Computed values

Compound & System & Theory & Remark & Mean energy of the second-lowest majority-spin Ta d level in the conduction band (above the valence band edge) [eV] & Bottom of the second-lowest majority-spin Ta d level in the conduction band (above the valence band edge) [eV] & Top of the second-lowest majority-spin Ta d level in the conduction band (above the valence band edge) [eV] & Filling of the second-lowest majority-spin Ta d level in the conduction band [%] & Share on Ta of the second-lowest majority-spin Ta d level in the conduction band [%] \\
\hline
β-Ga2O3 (C2/m) with Ta on 1.67% of the Ga sites (6.3×10²⁰ cm⁻³) & periodic array of neutral dopants, site beside 6 O, at the undoped r2SCAN lattice, no spin-orbit coupling & r²SCAN & not checked against measurements & 4.62 & 4.53 & 4.75 & 0.0 & 67 \\